Within r2SCAN+rVV10, AlH3(NMe3) adsorbed on Ru(0001), with a full layer of H in fcc hollows (intact molecule, surface coverage 0.99 nm^-2) (remark: not checked against measurements) is found to have an E_slab+ads − E_slab − E_ads,free of -1.44 eV. Within harmonic transition-state theory on r2SCAN+rVV10//rev-vdW-DF2, the dissociation of adsorbed TiH(NH2)F into adsorbed TiH(NH2) and F on the N/Ti-terminated TiN(100) surface (remark: the same calculation in rev-vdW-DF2 missed its lab check on barriers) is found to have a log10(kf/s⁻¹) at 200 °C of -4.1, a log10(kf/s⁻¹) at 300 °C of -1.2, a log10(kf/s⁻¹) at 400 °C of 0.8 and a log10 of the reverse rate constant in s⁻¹ at 300 °C, per site at unit coverages of 7.0. Within r2SCAN+rVV10, the reaction SiH2Cl2(g) → SiH2Cl* + Cl* (dissociative adsorption) at the two atoms of one dimer (bare Si and bare Si) on H-covered silicon (001) surface with 2×1 periodicity, apart from the reaction site, containing one Sb atom in the nearest like top-layer site not bonded to the reaction site (no Sb–H bond, A = 2.36 nm²) (remark: this method missed its lab check on barriers) is found to have a surface reaction barrier from the adsorbed reactant, E_act of 0.05 eV, a transition state energy with respect to the isolated reactants of -0.37 eV, a reverse activation barrier Ea(rev) of 2.07 eV and a maximum uphill energy along the reaction pathway, from any state to any later one of 0.05 eV. An inhibitor layer of octylphosphonic acid (bound by OctPO3H2 → PC8H18O3* + ½ H2) on clean (111) facet of Cu (1.48 nm² periodic slab, molecular surface concentration 0.7 nm⁻²) was studied in r2SCAN+rVV10, where its mean d(O-Cu) of the bonds to the surface equals 2.07 Å, its average Bader charge on each molecule's largest adsorbed fragment equals -0.74 e and its difference in cell dipole moment, inhibited minus uninhibited surface (positive if its positive end points outward) equals 0.50 e Å. 1,2,4-triazole adsorbed on amorphous Al2O3 with 7.2 OH per nm² (coverage 0.90 per nm², intact) was studied in HSE06-D3//r2SCAN+rVV10 (remark: not checked against measurements; one small patch, and a learned potential made the glass; the surface is metastable, as it has a lower form), where its E_slab+ads − E_slab − E_ads,free equals -1.52 eV. Within DFT-LDA, silicon-doped tetragonal-phase Hf0.5Zr0.5O2 (P42/nmc), doping level 6.25% of cation sites (no applied stress, one SQS realization with cell contents Hf15Zr15Si2O64) (remark: the same calculation in r2SCAN+rVV10 missed its lab check; the tetragonal cell is distorted, and is tetragonal only on average) is found to have a relative energy with respect to the ferroelectric Pca2_1 phase of -28.9 meV per formula unit. Within r2SCAN+rVV10, Hf0.5Zr0.5O2 in the orthorhombic Pbcn structure with 6.25% Al and 6.25% Ta substitution on the cation sublattice (no applied stress, one SQS realization with cell contents Hf14Zr14Al2Ta2O64) is found to have an effective coordination number of tantalum of 5.8, a mean bond distance of Ta to its bonded neighbours of 1.982 Å, an effective coordination number of oxygen of 2.9 and a mean bond distance of O to its bonded neighbours of 2.066 Å. Ta_Al at the 180° (21-30) domain wall in wurtzite AlN (IDB* domain wall, kink-to-kink distance 2½ cells, step carried by the kinks already present, charge state q = +2, planar defect density of 1 per 82 Å² of wall) was studied in r2SCAN on r2SCAN+rVV10 geometries (remark: not checked against measurements; uncorrected for its images' field, which can attract the wall), where its activation energy for the domain wall to step through the defect (easier direction) equals 0.678 eV, its domain-wall step barrier through the defect, harder direction equals 0.678 eV, its overall activation energy for the domain wall to cross the defect, easier direction equals 1.125 eV and its Ea for domain-wall motion past the defect (overall, hard direction) equals 1.188 eV. Within DFT-LDA, dysprosium-doped Hf0.5Zr0.5O2 in the polar Pca2_1 phase, Dy on 6.25% of cation sites with compensating V_O on 1.56% of O sites (zero stress, single Hf15Zr15Dy2O63 SQS, homogeneous polarization switching via Pbcm, O ions crossing the cation planes) (remark: the same calculation in r2SCAN+rVV10 missed its lab check; real films switch at far lower fields) is found to have a homogeneous-switching coercive field from the path's steepest slope, forward of 18.0 MV/cm and an intrinsic Ec from the steepest slope of the path (backward) of 16.7 MV/cm. Within r2SCAN+rVV10, the etch step (*O)3ZrF + H2O(g) → (*O)2ZrF(OH)···*OH (H2O adding across the Zr-O back bond; Zr in place of the reacting Si atom) on α-cristobalite SiO2(101) with 4.9 single silanols per nm² (1.63 nm² cell) is found to have a Zr-O distance at the transition state (a bond that the reaction forms) of 2.12 Å, a O-H distance at the transition state (a bond that the reaction forms) of 1.15 Å, a scissile O–H bond length in the transition structure of 1.28 Å and a lower bound on the imaginary frequency of the transition state of 700 1/cm. the gas-phase reaction Ge(tBu)Cl3 → GeHCl3 + Me2C=CH2 was studied in transition-state theory on ωB97M-V//PBE0-D3(BJ) (remark: not checked against measurements), where its log10 k_uni (s⁻¹) in the high-pressure limit at 200 °C equals -26.8, its log10 k_uni (s⁻¹) in the high-pressure limit at 300 °C equals -19.8 and its log10 k_uni (s⁻¹) in the high-pressure limit at 400 °C equals -14.8. Within RPBE + defect scattering theory, a substitutional Te dopant (Te(Mo)) in Mo in Im-3m is found to have a residual resistivity per atomic percent in the dilute limit of 6.66 μΩ cm per at.%. YZn3 in Pnma (structure optimized with r2SCAN, axes chosen so that c > a > b) was studied in r2SCAN + spin-orbit coupling + Boltzmann transport with a constant mean free path (remark: not checked against measurements), where its transverse orbital magnetoresistance ratio averaged over three axes for field times mean free path of 100 T nm equals 4.3 %, its transverse orbital magnetoresistance ratio averaged over three axes for field times mean free path of 1000 T nm equals 75 %, its longitudinal orbital MR (three-axis average, field × mean free path = 100 T nm) equals 0.73 % and its longitudinal orbital MR (three-axis average, field × mean free path = 1000 T nm) equals 9.7 %. Within binary-encounter-Bethe (BEB) theory on Hartree-Fock orbitals with an ωB97M-V threshold, gaseous SnMe2(tBu) (name: (tert-butyl)dimethyltin) (remark: not checked against measurements) is found to have a Maxwell-averaged electron ionisation rate coefficient ⟨σv⟩ at Te = 2 eV of 1e-15 m³/s, a Maxwell-averaged electron ionisation rate coefficient ⟨σv⟩ at Te = 3 eV of 6e-15 m³/s, a Maxwell-averaged electron ionisation rate coefficient ⟨σv⟩ at Te = 5 eV of 3.2e-14 m³/s and a Maxwell-averaged electron ionisation rate coefficient ⟨σv⟩ at Te = 10 eV of 1.5e-13 m³/s. A surface Al atom (bonded to 6 Al, and to F of the adsorbate; 0.3 Å above the adsorbate-free surface's top heavy atom; one of 2 alike) beside reacted WF6 (split into F5W (on Al) and F (on Al)) on bare Al(111) (coverage 0.91 per nm²) was studied in r2SCAN ΔSCF on r2SCAN+rVV10 geometries (remark: its lab check passed, but had no case like this; other products may be lower), where its Al 2p3/2 BE (vs. EF, one-point calibration to experiment) equals 73.18 eV, its Al 2p3/2 relative binding energy (substrate line set to zero) equals 0.53 eV, its initial-state contribution to the substrate-referenced aluminum 2p3/2 binding-energy shift equals 0.35 eV and its relaxation contribution to the Al 2p3/2 chemical shift with respect to the substrate peak equals 0.18 eV. gaseous ReF2 (name: rhenium difluoride) was studied in ωB97M-V//ωB97X-D3(BJ), where its proportion of Re 6s character in the extra electron's orbital in the optimised anion structure equals 70 %, its proportion of Re 5d character in the extra electron's orbital in the optimised anion structure equals 27 % and its excess-electron orbital RMS radius (optimised anion) equals 1.9 Å. Within HISS, interstitial H in amorphous Ga-Zn oxide (Ga:Zn = 5:1) (174-atom sample no. 2, Fermi level at the conduction band minimum, against ½H2) (remark: a learned potential made the glass; not checked against measurements; includes a lasting rearrangement of the glass) is found to have a lowest formation energy over all sites for a hydroxyl next to two trapped electrons at charge -1 of -0.48 eV. An In atom (bonded to 5 O; 2.61 Å from the defect) at an O vacancy holding one H (charge +1; as H on metal; the missing O was bonded to 1 In, 2 Ga and 1 Zn; nearest metals Ga at 1.8 Å, Zn at 2.0 Å, Ga at 2.3 Å, In at 2.6 Å and In at 3.3 Å) in a-In–Ga–Zn–O with cation ratio In:Ga:Zn = 2:1:3 was studied in r²SCAN (remark: not checked against measurements; a learned potential made the glass; without the cell's charged background, about 0.2 eV higher per unit of positive charge; with the core hole its sign may differ), where its initial-state chemical shift of the In 1s binding energy from its mean in the defect-free film equals 0.00 eV and its change in the atom's initial-state In 1s binding energy on introducing the defect equals 0.07 eV. Within r²SCAN, a B interstitial (B(i)) in TiSi2 in Fddd (B at its preferred site, with 4 Si and 2 Ti in its coordination shell) is found to have a QTAIM atomic charge q(B) of -2.17 e and a Bader atomic volume of boron of 13.3 Å^3. Within RPBE//rev-vdW-DF2, ZnF* dissociation to Zn* and F* on the Ir(111) surface is found to have a forward activation barrier from the adsorbed reactant of 1.03 eV. Within r2SCAN+rVV10, the etch step CF4(g) → CF2 (on 1 N) + 2 F (each on 1 Si) (CF4 breaking its C-F bond) on clean β-Si3N4(0001) (lateral cell area of 1.50 nm²) (remark: not checked against measurements; the surface is metastable, as it has a lower form) is found to have an E_ads of the reactant prior to reaction (more negative = stronger binding) of -0.42 eV and an E(product) − E(separated reactants) of -5.00 eV. Within LC-ωPBE-D3(BJ)/SMD//B3LYP-D4, the aqueous-phase F⁻ attack that cleaves the Si–N bond of the SiN_x model cluster Si(NH2)F2-NH2 (3 additional explicit waters, etchant concentration 1 mol/L, associative mechanism, alternative to the lowest-energy path located) (remark: this method missed its lab check; ωB97M-V's Si-N barriers are far below those from measured etch rates) is found to have an effective activation Gibbs energy at 25 °C (maximum rise above the lowest preceding minimum, reactants included) of 50.6 kJ/mol. Within HISS, Ag on Ga's site in InGaZnO4 in P2/m (with its cations ordered, net spin 0 μB at charge 0 and 1 μB at charge -1) (remark: such values missed their lab check) is found to have an E_rel (q = 0, from the q = -1 geometry) of 1.03 eV, a mean number of phonons emitted (Huang–Rhys factor) on relaxing in charge state 0 from the charge -1 geometry of 21, an accepting-mode phonon energy ħΩ for charge state 0, along the 0/-1 configuration coordinate of 45 meV, an E_rel (q = -1, from the q = 0 geometry) of 1.12 eV, a mean number of phonons emitted (Huang–Rhys factor) on relaxing in charge state -1 from the charge 0 geometry of 24 and an accepting-mode phonon energy ħΩ for charge state -1, along the 0/-1 configuration coordinate of 42 meV. Within DD-RSH-CAM, a Mn interstitial (Mn(i)) in MgO in Fm-3m (remark: a lower state may be missing; less sure for a partly filled d or f shell; the host's gap may be too wide; this method missed its lab check) is found to have a (2+/3+) CTL above the VBM of 2.79 eV, a (2+/3+) CTL below the CBM of 5.74 eV, a (+/2+) CTL above the VBM of 5.57 eV, a (+/2+) CTL below the CBM of 2.95 eV, a (0/+) CTL above the VBM of 7.53 eV and a (0/+) CTL below the CBM of 1.00 eV. An O atom (bonded to 1 Ga and 3 Zn; 3.43 Å from the defect) at an O vacancy (charge 0; the missing O was bonded to 1 Ga and 2 Zn; nearest metals Ga at 1.5 Å, Zn at 1.6 Å, Zn at 2.0 Å, Ga at 3.1 Å and Zn at 3.6 Å) in amorphous Ga-Zn oxide (Ga:Zn = 1:2) was studied in r²SCAN (remark: such values missed their lab check; a learned potential made the glass), where its C_Q (e²qQ/h) of ¹⁷O equals -1.76 MHz and its electric-field-gradient (EFG) asymmetry η equals 0.89. a regular C-C bond with added H near the interface of SiO2 on the polar faces of 4H-SiC (model 4) (1.1 Å inside 4H-SiC from interface 1, SiO2/4H-SiC on the (0001) Si face) was studied in r²SCAN (remark: one site in one model; the passivant doesn't stay bonded at the defect; the defect moves or rebonds away from this site; not checked against measurements), where its binding energy (positive if bound) relative to interstitial H 7.2 Å into the 4H-SiC (Fermi level at mid-gap of 4H-SiC) equals 1.65 eV. Within HSE06 + Boltzmann transport with a constant mean free path, Li2RhIn in F-43m (r2SCAN-optimized geometry) (remark: not checked against measurements) is found to have a transverse orbital magnetoresistance ratio averaged over three axes for field times mean free path of 100 T nm of 0.65 %, a transverse orbital magnetoresistance ratio averaged over three axes for field times mean free path of 1000 T nm of 22 %, a longitudinal orbital MR (three-axis average, field × mean free path = 100 T nm) of 0.22 % and a longitudinal orbital MR (three-axis average, field × mean free path = 1000 T nm) of 5.3 %. Within transition-state theory on rev-vdW-DF2//r2SCAN+rVV10, the reaction GeCl4 → GeCl3* + Cl* on adsorbate-free Si(100) with p(2×2) dimer buckling (10 Pa gas pressure, 1.18 nm² cell) (remark: this method missed its lab check on sticking probabilities; a lower path may exist; a lower, reacted state exists) is found to have an Arrhenius activation energy of the reaction from the adsorbed state at 250 °C of 0.09 eV, a log10(k/s⁻¹) from the adsorbed state at 250 °C of 11.5, a log10 of the rate constant of the reverse reaction in s⁻¹ at 250 °C of -13.4 and a log10 of the reaction probability at 250 °C of -0.9. Within r2SCAN+rVV10, the reaction Si-O + NH3 → Si-NH2 + H-O of one molecule with one Si-O bond in MgSiO3 glass (at one 1.61 Å bond picked as typical, with the attacked Si bonded to 4 O, and the leaving O to 1 Si and 3 Mg at angles of 82°, 99° and 113° to the bond, with the molecule beside it, before it reacts) (remark: a learned potential made the glass; other bonds change too) is found to have a net Bader charge of the silicon atom under attack of 3.22 e, a Bader charge q(O) of the leaving atom of -1.62 e, an AIM charge on the nitrogen atom from the reactant molecule of -1.31 e and a Bader charge q(H) of the transferred atom of 0.43 e. one Nb atom on freestanding graphene with a single C vacancy surrounded by 3 substitutional N atoms in place of its rim atoms was studied in rev-vdW-DF2 on r2SCAN+rVV10 geometries (remark: the same calculation in r2SCAN+rVV10 missed its lab check; the saddle is unconfirmed), where its ΔETS for atom permeation, referenced to the gas-phase atom equals -4.04 eV and its transition-state energy for passing through the sheet, relative to an adatom on the pristine sheet equals -2.57 eV. A Ti–O defect pair (Ti(Si)–O(i)) in 4H-SiC (4H polytype, charge 0, Cs symmetry, local vibrational mode: the highest of 2, an asymmetric C-O-Si stretch) was studied in r²SCAN (remark: the structure may be metastable in r2SCAN), where its harmonic ¹⁶O → ¹⁸O isotope shift for the defect O atom equals -38.0 1/cm and its change in harmonic vibrational frequency when carbon-13 replaces one carbon-12 atom 1.40 Å from the defect's oxygen equals -17.4 1/cm. Within rev-vdW-DF2, the reaction Al(C2H5)3Cl* → Al(C2H5)2Cl* + C2H5* on Al/Ni-terminated NiAl(110) is found to have a r(Al···C) of the scissile bond in the transition structure of 3.19 Å, a magnitude of the TS imaginary frequency with the slab atoms held fixed of 43 1/cm, a net Bader charge on the adsorbate in the activated complex of -0.41 e and a ZPE correction to Ea,fwd of -0.02 eV.